wurtzite GaN [P63mc], interstitial Ni, charge +1, spin 1/2, about Cs symmetry, nucleus: Ni with 3 N at 1.92 to 1.98 Å and 6 Ga at 2.31 to 2.46 Å, part of the defect and with the most spin / HSE06 hybrid DFT (remark: transition-metal guests' couplings missed their lab check; much of the isotropic part may be the PAW potential's error; the orbital term is left out, and may be large) / principal ⁶¹Ni hyperfine value (smallest in size) -13.7 MHz / principal ⁶¹Ni hyperfine value (middle in size) -21.1 MHz / principal ⁶¹Ni hyperfine value (largest in size) 228 MHz / core-polarization part of the isotropic ⁶¹Ni hyperfine coupling 79.2 MHz